Simulation summary

Formula; Space group; Case; Functional; Computed E_g^dir [eV]; expt.
CsH2PO3Te; #8; -; PBE0@PBE; 4.474; -
cubic perovskite lanthanum aluminate; -; ε_biax = -2% in the (001) plane; HSE06; 4.745; unstrained LaAlO3 (perovskite, R-3c): band gap 5.6 eV